Computed values

Compound	Symmetry	System	Functional	Remark	Result
A15 Nb3Ge	Pm-3n	neutral Nb vacancy, 32-atom cell	DFT-PBEsol	doubtful	DOS within ~0.4 eV of EF 0.922 states/eV per atom
Al2 C2 Hf1 Nb3	P3m1	-	DFT-PBE	-	DOS within ~0.4 eV of EF 0.353 states/eV per atom
Fe4 Ni7 Pt5	Cmm2	-	AM05	-	DOS within ~0.4 eV of EF 0.970 states/eV per atom; spin polarisation in the vicinity of the Fermi level -47.85 %; largest local magnetic moment (spin contribution) 3.027 μB
C15 HfZn2	Fd-3m	-	DFT-PBEsol	-	DOS within ~0.4 eV of EF 0.925 states/eV per atom
Hf1 N1	I4/mmm	O_i^{0} center, +0.75% biaxial strain in the (001) plane, 32-atom supercell	DFT-PBEsol	-	DOS within ~0.4 eV of EF 0.307 states/eV per atom
Bi1 Sb1 Yb1	Amm2	-	DFT-PBEsol	doubtful	DOS within ~0.4 eV of EF 0.360 states/eV per atom
C1 Si3	R-3m	B_C center, site fraction 1/8	GFN1-xTB (tight binding)	-	DOS within ~0.4 eV of EF 0.131 states/eV per atom
Au1 Cu1 Si4 Ti2	P-4m2	Hf_Ti center, site fraction 1/8	DFT-PBE	-	DOS within ~0.4 eV of EF 0.431 states/eV per atom
Ge1 Sb2 Te4	R-3m	Te_i^{0} center, cell size N_atoms = 28	DFT-r2SCAN	-	DOS within ~0.4 eV of EF 0.436 states/eV per atom
Sn2S2SeTe	P3m1	-	optB86b-vdW	-	DOS within ~0.4 eV of EF 0.263 states/eV per atom
ordered CuIn0.5Al1.5	Fmm2	In_Al^{0} center (7-fold site), cell size N_atoms = 36	DFT-PBE	-	DOS within ~0.4 eV of EF 0.336 states/eV per atom
C1 N1 Zr2	R-3m	Hf_Zr center, doped with 12.5% hafnium	DFT-PBE	-	DOS within ~0.4 eV of EF 0.255 states/eV per atom